At the r2SCAN on HSE06 geometries level, a vacancy of C in 4H-SiC (P63mc) (4H polytype, charge -1, spin 1/2, on the quasi-cubic site of C, about Cs symmetry, nucleus: C with 4 Si at 1.87 to 1.93 Å, 1.93 Å from the atom with the most spin, mean of 2 alike) (remark: in a test radical the isotropic part was over 25% off the all-electron value) shows an A_iso(¹³C) of 46.0 MHz and a b(¹³C) (where A∥ = a + 2b) of 5.12 MHz.
According to PBEsol on HSE06 geometries, substitutional Mg in C (#227) (charge -1, spin 1/2, about C3v symmetry, nucleus: C with 4 C at 1.49 to 1.56 Å and 1 Mg at 2.55 Å, 1.49 Å from the atom with the most spin, mean of 3 alike) (remark: not a gapped ground state in this method) has an A_iso(¹³C) of -9.05 MHz, a b(¹³C) (where A∥ = a + 2b) of 1.42 MHz and a Voronoi atomic spin population ρ of 0.007 electrons.